DFT results

crystal	theory	GB resistance-area product (RA) [fΩ m²]
O-doped Cu Σ13(320) GB (O_Cu at the open site + vacancy at the tight site)	LDA (CP2K, on a learned potential's structure, mesh ang: 28, transmission mesh ang: 130)	0.685
Σ5(310) grain boundary in Cu with a vacancy at the tight site	r2SCAN (CP2K, on a learned potential's structure, f shell: True, mesh ang: 36, transmission mesh ang: 200)	0.163